{"compound": "reaction N2H4* → 2 NH2* on Ru(0001) precovered with 1.9 (MeCp) per nm²", "system": "1.59 nm² surface supercell", "method": "r2SCAN+rVV10//rev-vdW-DF2", "remark": "the same calculation in rev-vdW-DF2 missed its lab check on clean surfaces' barriers", "energy barrier for the surface reaction from the adsorbed initial state [eV]": 0.37, "reverse reaction barrier with respect to separately adsorbed products [eV]": 2.41}
{"compound": "*CH3OH → *CH3O + *H on PF3*-precovered Rh(111), 3.0 PF3* nm⁻²", "system": "1.01 nm² surface supercell", "method": "optB88-vdW//rev-vdW-DF2", "remark": "the same calculation in rev-vdW-DF2 missed its lab check on clean surfaces' barriers", "energy barrier for the surface reaction from the adsorbed initial state [eV]": 0.94, "reverse reaction barrier with respect to separately adsorbed products [eV]": 0.99, "ΔETS relative to the clean surface (gas-phase reference for both) [eV]": -0.07}
{"compound": "*CH3CH(CH3)OH → *CH3CH(CH3)O + *H on CO*-precovered Ir(111), 7.8 CO* nm⁻²", "system": "1.03 nm² surface supercell", "method": "RPBE//rev-vdW-DF2", "remark": "the layer rearranges into a higher form than its reference, and a lower one may exist; the reactant is unbound in this method, so this means little", "energy barrier for the surface reaction from the adsorbed initial state [eV]": 0.99}
{"compound": "the reaction AlH3(N(CH3)3)* → AlH2(N(CH3)3)* + H* on Mo(110) precovered with 8.0 Cl per nm²", "system": "1.12 nm² cell", "method": "optB88-vdW//rev-vdW-DF2", "remark": "the same calculation in rev-vdW-DF2 missed its lab check on clean surfaces' barriers; the layer rearranges into a higher form than its reference, and a lower one may exist; it may split as it lands; the barrier may be too high, as the path starts above the reactants' lowest state; the saddle has no imaginary mode on a rigid slab", "energy barrier for the surface reaction from the adsorbed initial state [eV]": 0.50}